First-principles data

* Cu-Zn-Al compound CuZn2Al (I4/mmm), (100) facet, 5.6-Å-thick slab: DFT (PBEsol) surface energy 1.2 J m-2
* SrSnTeO6 (P312): r2SCAN meta-GGA V/N 15 Å^3/atom
* Ta-Ag-Pt compound TaAg2Pt2 (Cm): r2SCAN-L V/N 17 Å^3/atom
* MgSc2TaN4 (P2/m): HSE06 hybrid DFT near-Fermi-level density of states (DOS, window half-width ≈ 0.4 eV) 0.130 states/eV per atom
* CuC2N3 (Cmcm), Ir_Cu, 1/6 substitution: r2SCAN+D3(BJ) substitutional energy 2.9 eV
* scandium rhodium gallium silicide (Sc3RhGa3Si2) (P-62m), (10-10) facet, 11.3-Å-thick slab: HSE06 hybrid DFT (remark: doubtful: it includes the strain energy of another functional's geometry) surface energy 1.4 J m-2
* rubidium lanthanum sulfide (RbLaS2) (R-3m), neutral V_S, 28-site supercell, all Δμ = 0 relative to the elemental phases: HSE06 hybrid DFT (remark: doubtful: it includes the strain energy of another functional's geometry) energy of formation 5.2 eV
* gold indium antimonide (Au3In3Sb) (R-3), (0001) facet, 11.2-Å-thick slab: r2SCAN+D3(BJ)-ATM calculated band gap 0.0 eV